First-principles data

[transition-state theory on r2SCAN+rVV10] individual Pd adatom at the Zn(0001) B-step with triangular microfacets (remark: this method missed its lab check on barriers; the adatom is metastable, as it's lower once it enters or rearranges the surface; the prefactor is assumed, and may be tenfold off): single-path rate of terrace migration by hopping at 25 °C = 5.8e+07 s⁻¹, single-path rate of terrace migration by hopping at 100 °C = 4.6e+08 s⁻¹, single-path rate of terrace migration by hopping at 250 °C = 4.9e+09 s⁻¹, single-path rate of terrace migration by hopping at 400 °C = 1.8e+10 s⁻¹
[transition-state theory on r2SCAN+rVV10 with RPBE's prefactor] single Sb adatom at a close-packed step of fcc Co(100) (remark: this method missed its lab check on barriers): single-path rate of terrace migration by hopping at 25 °C = 19 s⁻¹, single-path rate of terrace migration by hopping at 100 °C = 3200 s⁻¹, single-path rate of terrace migration by hopping at 250 °C = 1.1e+06 s⁻¹, single-path rate of terrace migration by hopping at 400 °C = 2.8e+07 s⁻¹
[transition-state theory on PBEsol] a single Sn adatom at a B step (with a triangular microfacet) of Pt(111) (remark: the same calculation in r2SCAN+rVV10 missed its lab check on barriers): single-path rate of terrace migration by hopping at 25 °C = 5.5e+08 s⁻¹, single-path rate of terrace migration by hopping at 100 °C = 2.8e+09 s⁻¹, single-path rate of terrace migration by hopping at 250 °C = 1.8e+10 s⁻¹, single-path rate of terrace migration by hopping at 400 °C = 5e+10 s⁻¹
[transition-state theory on r2SCAN+rVV10 with PBEsol's prefactor] single adatom of Sb at a step of type A (square microfacet) on Pd(111) (remark: this method missed its lab check on barriers; the slab's magnetism may be an artefact): single-path rate of terrace migration by hopping at 25 °C = 3.8e+10 s⁻¹, single-path rate of terrace migration by hopping at 100 °C = 8.5e+10 s⁻¹